Calculations on tetragonal Rb2SnBr5Cl in I4mm with r2SCAN with spin–orbit coupling yield a r²SCAN bandgap including SOC of 1.62 eV.
Calculations on orthorhombic TiNbO4(OH) in Pnma with r2SCAN+rVV10 yield an average volume per atom of 12.8 Å³ per atom.